Simulation summary

PBEsol (partly with r2SCAN force constants) + T-matrix predicts that La on C's site in 4H-SiC [P63mc] (4H polytype, hexagonal (h) C site, charge -1, La relaxed off the site) (remark: not checked against measurements; the defect's scattering is probably a little low; a charged defect's resonance can depend on the cell's size; from a small supercell, whose images affect the defect strongly) has a lowest resonant phonon-scattering frequency (sharp or broad, from the scattering phase shifts) of 3.1 THz.

HSE06 (partly with r2SCAN force constants) + T-matrix predicts that a vacancy on O's site in m-HfO₂ (threefold-coordinated O site, +2 charge state) (remark: not checked against measurements; the defect's scattering is probably a little low; a charged defect's resonance can depend on the cell's size; the host's anharmonic force constants fit less well than usual; a lower structure may have been missed; this charge state may not be the stable one) has a lowest resonant phonon-scattering frequency (sharp or broad, from the scattering phase shifts) of 3.1 THz.

r2SCAN + T-matrix gives an interstitial Cl atom (Clᵢ) in cubic diamond (C) (q = -1) (remark: not checked against measurements) a lowest resonant phonon-scattering frequency (sharp or broad, from the scattering phase shifts) of 7.8 THz.

r2SCAN + T-matrix gives a K dopant on an In site (K_In) in ZnInGaO₄ [R3m, #160] (ordered model, q = -2) (remark: not checked against measurements; the defect's scattering is probably a little low; a charged defect's resonance can depend on the cell's size; the real, disordered material conducts heat much less well) a lowest resonant phonon-scattering frequency (sharp or broad, from the scattering phase shifts) of 2.3 THz.

r2SCAN + T-matrix gives a substitutional Co atom (Co_Si) in diamond cubic Si [Fd3̄m, #227] (charge-neutral, 1 unpaired spin) (remark: not checked against measurements; leaves out scattering by the defect's spin or reorientation; rough, as its electronic state depends on the k-points) a lowest resonant phonon-scattering frequency (sharp or broad, from the scattering phase shifts) of 1.7 THz.

r2SCAN + T-matrix predicts that a C dopant on a B site (C_B) in zinc-blende BN (q = -1, with off-site relaxation of the carbon atom) (remark: not checked against measurements; the defect's scattering is probably a little low; a charged defect's resonance can depend on the cell's size) has a lowest resonant phonon-scattering frequency (sharp or broad, from the scattering phase shifts) of 12 THz.

HSE06 (partly with r2SCAN force constants) + T-matrix predicts that a Bi dopant on a Si site (Bi_Si) in β-Si₃N₄ [P6₃/m, #176] (relaxed off-site Bi, interstitial–vacancy-like configuration, defect charge -1) (remark: not checked against measurements; the defect's scattering is probably a little low; a charged defect's resonance can depend on the cell's size; this method makes the pure crystal's conductivity far too high) has a lowest resonant phonon-scattering frequency (sharp or broad, from the scattering phase shifts) of 2.4 THz.

r2SCAN + T-matrix gives a H dopant on a N site (H_N) in 2H-AlN (q = +2) (remark: not checked against measurements; the defect's scattering is probably a little low; a charged defect's resonance can depend on the cell's size) a lowest resonant phonon-scattering frequency (sharp or broad, from the scattering phase shifts) of 4.3 THz.